First-principles data

Compound; Space group; System; Theory; Remark; Result
bilayer of a-Al2O3 on top of a-In3GaZn2O8; -; "O atom (bonded to 3 Al at 1.76 to 1.91 Å; 2.7 Å from the defect's centre; 4.2 Å into the amorphous Al2O3 from the interface) at an O vacancy with added F (charge +1; 1.8 Å into the amorphous Al2O3 from the interface) in a stack"; r2SCAN ΔSCF on HSE06 geometries; "atoms' shifts narrowly missed their lab check; one small model of the interface; includes a wider rearrangement of the stack"; O 1s core-level shift relative to the same atom in the defect-free structure 0.74 eV
decomposition of surface-bound Mo(CH2CHCH2)4 to surface-bound Mo(CH2CHCH2)3(CH2CHCH) and H on Mo(110) with 2.9 coadsorbed CH2CHCH2 per nm²; -; 1.75 nm² surface supercell; harmonic transition-state theory on RPBE//rev-vdW-DF2; "the layer rearranges into a higher form than its reference, and a lower one may exist; the search may have missed a lower arrangement of the layer; a lower path may have been missed; any barrier to entering the layer is left out; may be too fast, as any rise to the separated fragments isn't counted"; log10 of the probability of reaction per impinging gas molecule at 300 °C, provided the layer does not block it -19.9
SiH3Cl(ads) → SiH2Cl(ads) + H(ads) on RhSi(011) (MnP structure, b < a < c), Si termination, Si precoverage 12.6 nm⁻²; -; 1.58 nm² surface supercell; optB88-vdW//rev-vdW-DF2; "not checked against measurements; the search may have missed a lower arrangement of the layer"; ΔE_rxn (species adsorbed separately) -0.73 eV
O diffusion into the Ru(10-10) surface; -; 10 O adatoms per cell (14.4 per nm²), the least tightly bound one going from its lowest-energy adsorbed state to its lowest-energy absorbed state up to 2.15 Å deep, the rest staying on the surface; RPBE on rescaled rev-vdW-DF2 geometries; "not checked against measurements; metastable, as a structure with a displaced host atom lies lower"; overall energy barrier without zero-point correction 0.82 eV
Ga2O3 with an amorphous structure; -; "O atom (bonded to 3 Ga; to 4 Ga without the defect; 3.41 Å from the defect) at interstitial H (charge -1; as a hydroxyl; nearest metals Ga at 2.5 Å, Ga at 2.5 Å, Ga at 2.7 Å, Ga at 2.9 Å and Ga at 3.1 Å)"; LAK on r2SCAN geometries; "such values missed their lab check; a learned potential made the glass; metals trap two of the electrons"; C_Q(¹⁷O) 5.34 MHz
pre-reactive complex for the protonolysis reaction MoF5 + N2H4 → Mo(NH2NH)F4 + HF in the gas phase; -; in the doublet electronic state; PW6B95-D3(BJ)//ωB97X-D3(BJ); not checked against measurements; ΔH(298 K) relative to separated reactants -136.9 kJ mol⁻¹
reaction Cu(acac)* → Cu* + acac* on Al/Cu-terminated θ-CuAl2(101); -; acac: acetylacetonate; rev-vdW-DF2; "this method missed its lab check; the surface itself rearranges; no saddle, as the path falls straight to the products; the top lies below the separated reactants or products"; proposed-path barrier height above the adsorbed initial state -0.08 eV
InSb (110) surface, otherwise clean; -; reaction Cl* → Cl(g) (desorption of a radical) at a surface In atom, an adjacent Sb free of adsorbates, cell area 1.80 nm²; r2SCAN+rVV10; not checked against measurements; desorption energy (E_des) 2.76 eV
loss of one H atom from adsorbed IrH(PF3)4 to the Ir(111) surface, leaving Ir(PF3)4* and H*, at a phosphorus precoverage of 5.0 atoms per nm²; -; 1.61 nm² surface supercell; optB88-vdW//rev-vdW-DF2; this method puts whole depositions too far uphill; ΔE_rxn (species adsorbed separately) -0.37 eV
gaseous AsCl2(hmds); -; name: (bis(trimethylsilyl)amino)dichloroarsine; binary-encounter-Bethe (BEB) theory on G0W0 levels//ωB97X-D3(BJ); not checked against measurements; "total cross section for ionization by electron impact at 70 eV 38.8 Å²; total cross section for ionization by electron impact at 100 eV 37.0 Å²; total cross section for ionization by electron impact at 200 eV 28.5 Å²; total cross section for ionization by electron impact at 500 eV 16.3 Å²; total cross section for ionization by electron impact at 1000 eV 9.74 Å²"
V_O with NH added, near the amorphous HfO2/amorphous In2O3 interface; -; z = 5.4 Å into amorphous HfO2, with z = 0 at interface 1; HISS; "one site in one model; a metastable level in HSE06; the passivant doesn't stay bonded at the defect; includes a wider rearrangement of the stack; an unsure charge correction; its depth differs with its charge; the same calculation in HSE06 missed its lab check"; "(+6/+5) charge transition level above the VBM of amorphous In2O3 2.68 eV; (+5/+4) charge transition level above the VBM of amorphous In2O3 1.51 eV"
α-Ga2O3 (R-3c) containing 1.3×10²¹ cm⁻³ substitutional Ce on Ga sites (3.12% site fraction); -; neutral dopants arranged periodically, fixed undoped r2SCAN cell, without spin-orbit interaction; TASK on r2SCAN geometries; "not checked against measurements; dopant states pin the Fermi level, so the carrier count is an estimate"; penetration of the Fermi level into the conduction band 0.332 eV
bare W(110) slab; -; "Cl atom (in AlCl2; bonded to Al) of the adsorbed product of the step AlCl3 → AlCl2* + Cl*, adsorbed at an areal density of 0.88/nm²"; r2SCAN on r2SCAN+rVV10 geometries; the product may have lower forms; "ground-state QTAIM charge of Cl -0.80 e; q_Bader(Cl) with the core hole (hole charge included) -0.06 e; gain in QTAIM electron population of the adsorbate due to the core hole (exaggerates the charge transfer) 0.73"
cubic C; Fd-3m, #227; substitutional Mg adjacent to substitutional Al, charge 0, spin 1/2, about Cs symmetry, nucleus: C with 3 C at 1.48 to 1.63 Å, 1 Mg at 1.83 Å and 1 Al at 2.23 Å, 3.02 Å from the atom with the most spin, mean of 2 alike; PBEsol on HSE06 geometries; -; "¹³C isotropic hyperfine parameter a_iso 16.2 MHz; ¹³C anisotropic hyperfine parameter b (A∥ = a + 2b) 8.60 MHz; Voronoi spin population of the atom 0.071 electrons"
cubic BN; F-43m, #216; knocked-on boron atom, one 117 eV recoil event along [0.27 -0.77 1] in a 184-atom cell at 0 K, 4-fold coordinated by N, launched 48° from the vector to a bonded neighbour, initial line of flight passing 0.6 Å from the B atom 2.5 Å ahead; r2SCAN meta-GGA; not checked against measurements; max. PE over trajectory frames (perfect lattice taken as zero) 83.57 eV
gaseous W(PF3)4; -; name: tetrakis(trifluorophosphine)tungsten; binary-encounter-Bethe (BEB) theory on Hartree-Fock orbitals with an ωB97M-V threshold; not checked against measurements; "maximum total electron-impact ionization cross section 24.7 Å²; electron energy at the peak of the ionisation cross section 106 eV"